W(CH3)6 on Si-terminated tetragonal WSi2(112) with 4.8 CH3 nm⁻² preadsorbed, periodic surface cell of 1.24 square nanometres | optB88-vdW//rev-vdW-DF2 (remark: the same calculation in rev-vdW-DF2 missed its lab check on clean surfaces) | adsorption energy ΔE_ads (exothermic negative) -0.50 eV | shift in adsorption energy vs. the clean surface (positive if weaker) 0.23 eV
WCl5 adsorbed on GaN(0001), with NH2 on three in four of the top Ga atoms and NH3 on the rest, coverage 0.95 per nm², intact | RPBE-D3//r2SCAN+rVV10 (remark: not checked against measurements; the slab has an unscreened polarization field; a bond of the surface opens) | adsorbate binding energy Eb (more negative = stronger binding) -0.90 eV
HCOOH adsorbed on hydroxylated β-Ga2O3(010), with 5.8 terminal OH and 5.8 bridging OH per nm², coverage 0.73 per nm², intact | ωB97M-V//r2SCAN+rVV10 (remark: not checked against measurements; partly dissociated, with a bond stretched by over 18%; at best metastable, as a reacted form is lower in r2SCAN+rVV10) | adsorbate binding energy Eb (more negative = stronger binding) -1.14 eV
AlCl3 adsorbed on Al-terminated Al3Ti(110) precovered with 17.9 Ti per nm², 1.4 nm² cell | rev-vdW-DF2 (remark: this method missed its lab check on clean surfaces; the surface itself rearranges; the program warned about an electronic state; an adsorbed state may be short-lived; it may split as it lands) | adsorption energy ΔE_ads (exothermic negative) -3.38 eV | shift in adsorption energy vs. the clean surface (positive if weaker) -1.32 eV
TiCl3/Ti5Si3(0001) with mixed Si/Ti termination | r2SCAN+rVV10//rev-vdW-DF2 (remark: the same calculation in rev-vdW-DF2 missed its lab check; run without spin, with rev-vdW-DF2's change with spin added; the program warned about an electronic state) | adsorption energy ΔE_ads (exothermic negative) -4.35 eV | formation energy referenced to solid Ti and gas-phase HCl and H2 -7.39 eV
CH3OH adsorbed on Ir(211) precovered with 1.6 (MeCp) per nm², 1.82 nm² cell | r2SCAN+rVV10//rev-vdW-DF2 (remark: the same calculation in rev-vdW-DF2 missed its lab check on clean surfaces) | adsorption energy ΔE_ads (exothermic negative) -0.97 eV
Al(CH3CH(CH2)CH3)3 adsorbed on Al/Ni-terminated NiAl(110) precovered with 1.8 CH3CH(CH2)CH3 per nm², periodic surface cell of 1.64 square nanometres | optB88-vdW//rev-vdW-DF2 (remark: the same calculation in rev-vdW-DF2 missed its lab check on clean surfaces; an adsorbed state may be short-lived) | adsorption energy ΔE_ads (exothermic negative) -1.73 eV
(CH3)3CNH2 adsorbed on F-precovered Ru(0001) with 11.8 F atoms per nm², periodic surface cell of 1.02 square nanometres | rev-vdW-DF2 (remark: this method missed its lab check on clean surfaces) | adsorption energy ΔE_ads (exothermic negative) -1.91 eV | shift in adsorption energy vs. the clean surface (positive if weaker) -0.47 eV
ZrCl4 adsorbed on H-terminated Ge(110), with one H on each top Ge atom, non-dissociative adsorption, θ = 0.74 nm⁻² | RPBE-D3//r2SCAN+rVV10 (remark: not checked against measurements) | adsorbate binding energy Eb (more negative = stronger binding) -0.44 eV
chd adsorbed on Rh(111) precovered with 1.9 (MeCp) per nm², 1.57 nm² cell, chd: 1,3-cyclohexadiene | optB88-vdW//rev-vdW-DF2 (remark: the same calculation in rev-vdW-DF2 missed its lab check on clean surfaces) | adsorption energy ΔE_ads (exothermic negative) -2.12 eV
Si2Cl6 adsorbed on Si-terminated IrSi(011) (axes b < a < c) carrying 19.1 preadsorbed Ir per nm², periodic surface cell of 1.57 square nanometres | r2SCAN+rVV10//rev-vdW-DF2 (remark: the same calculation in rev-vdW-DF2 missed its lab check on clean surfaces; the surface itself rearranges) | adsorption energy ΔE_ads (exothermic negative) -1.13 eV
CH4(ads) on bare monoclinic-phase ZrO2(001), non-dissociative adsorption, θ = 0.93 nm⁻² | RPBE-D3//r2SCAN+rVV10 (remark: the surface is metastable, as it has a lower form) | adsorbate binding energy Eb (more negative = stronger binding) -0.17 eV
Ta(NMe2)5 adsorbed on aminated monoclinic HfO2(001), with 3.8 bridging NH2 and 3.8 bridging OH per nm², coverage 0.95 per nm², intact | HSE06-D3//r2SCAN+rVV10 (remark: not checked against measurements; the surface is metastable, as it has a lower form) | adsorbate binding energy Eb (more negative = stronger binding) -1.34 eV
SiH4 on Si-terminated Mo3Si(110) with 6.7 I atoms per nm² preadsorbed, periodic surface cell of 1.35 square nanometres | rev-vdW-DF2 (remark: this method missed its lab check on clean surfaces; an adsorbed state may be short-lived) | adsorption energy ΔE_ads (exothermic negative) -0.18 eV
MoO2I2 adsorbed on Zn-precovered Mo(110) with 14.3 Zn atoms per nm², periodic surface cell of 1.12 square nanometres | rev-vdW-DF2 (remark: this method missed its lab check on clean surfaces; an adsorbed state may be short-lived; it may split as it lands) | adsorption energy ΔE_ads (exothermic negative) -1.62 eV | shift in adsorption energy vs. the clean surface (positive if weaker) 4.66 eV
Ni(CH2CHCH2)2 adsorbed on Ni-terminated δ-Ni2Si(100) (axes b < a < c) precovered with 7.6 H per nm², periodic surface cell of 1.05 square nanometres | r2SCAN+rVV10//rev-vdW-DF2 (remark: the same calculation in rev-vdW-DF2 missed its lab check on clean surfaces) | adsorption energy ΔE_ads (exothermic negative) -2.60 eV
SiCl3OCH(CH2N(CH3)2)(CH3) on the NiSi(010) surface terminated by both Ni and Si (axes b < a < c) | optB88-vdW//rev-vdW-DF2 (remark: the same calculation in rev-vdW-DF2 missed its lab check; the surface itself rearranges) | adsorption energy ΔE_ads (exothermic negative) -1.46 eV | formation energy (against CH4(g), NH3(g), H2O(g), SiH4(g), HCl(g) and H2(g)) -0.49 eV
RuCl2(CO)3 adsorbed on Ru/Si-terminated CsCl-type RuSi(110) precovered with 6.2 CH3 per nm², periodic surface cell of 0.97 square nanometres | rev-vdW-DF2 (remark: this method missed its lab check on clean surfaces; the surface itself rearranges; the layer rearranges into a higher form than its reference, and a lower one may exist; an adsorbed state may be short-lived) | adsorption energy ΔE_ads (exothermic negative) -1.51 eV | shift in adsorption energy vs. the clean surface (positive if weaker) 1.64 eV
SiF3CH3 adsorbed on Si-terminated Mo5Si3(110) | optB88-vdW//rev-vdW-DF2 (remark: the same calculation in rev-vdW-DF2 missed its lab check) | adsorption energy ΔE_ads (exothermic negative) -0.40 eV | formation energy w.r.t. CH4(g) + SiH4(g) + HF(g) + H2(g) -4.42 eV
SiMe4 adsorbed on amorphous Al2O3 with 7.2 F per nm², non-dissociative adsorption, θ = 0.90 nm⁻² | HSE06-D3//r2SCAN+rVV10 (remark: not checked against measurements; one small patch, and a learned potential made the glass; the surface is metastable, as it has a lower form) | adsorbate binding energy Eb (more negative = stronger binding) -0.70 eV
BCl3 adsorbed on a β-Si3N4(10-10) surface terminated with 4.5 NH2 nm⁻² and 4.5 NH nm⁻², non-dissociative adsorption, θ = 0.76 nm⁻² | HSE06-D3//r2SCAN+rVV10 (remark: not checked against measurements) | adsorbate binding energy Eb (more negative = stronger binding) -1.91 eV
Cu(hfac)(cod) adsorbed on Al-terminated θ-CuAl2(001) precovered with 3.8 C2H5 per nm², 1.83 nm² cell, cod: 1,5-cyclooctadiene, hfac: hexafluoroacetylacetonate | RPBE//rev-vdW-DF2 (remark: the same calculation in rev-vdW-DF2 missed its lab check on clean surfaces; the layer rearranges into a higher form than its reference, and a lower one may exist; an adsorbed state may be short-lived; it may split as it lands) | adsorption energy ΔE_ads (exothermic negative) 1.27 eV
Si3H8 adsorbed on Si-terminated CoSi2(111) precovered with 9.0 Cl per nm², 1.12 nm² cell | RPBE//rev-vdW-DF2 (remark: the same calculation in rev-vdW-DF2 missed its lab check on clean surfaces; the surface itself rearranges; may include a further rebuilding of the surface) | adsorption energy ΔE_ads (exothermic negative) 0.21 eV | shift in adsorption energy vs. the clean surface (positive if weaker) -0.07 eV
HBr on Si-terminated NbSi2(10-12) with 6.5 Br atoms per nm² preadsorbed, periodic surface cell of 1.53 square nanometres | RPBE//rev-vdW-DF2 (remark: the same calculation in rev-vdW-DF2 missed its lab check on clean surfaces; the surface itself rearranges) | adsorption energy ΔE_ads (exothermic negative) 0.04 eV | shift in adsorption energy vs. the clean surface (positive if weaker) 0.00 eV